DFT results

Task: estimate the rigid-ion Morse (force field) result for MgZn2O3 [P3m1] (+0.5% axial strain in the [0001] direction).
Answer: volume 12 Å³ per atom